4H-SiC in P63mc, Cd on Si's site, 4H polytype, charge -1, spin 1/2, on the hexagonal site of Si, about C1 symmetry, nucleus: C with 4 Si at 1.87 to 1.89 Å, 2.87 Å from the atom with the most spin, mean of 2 alike; PBEsol on HSE06 geometries; isotropic ¹³C hyperfine coupling constant 6.68 MHz; b(¹³C) (where A∥ = a + 2b) 3.41 MHz; spin density integrated over the atom's Voronoi cell 0.032 electrons